DFT results

[HSEsol] rutile WO2, S-on-O substitution, 25% S: electronic density of states near the Fermi level (within about 0.4 eV) = 0.212 states/eV per atom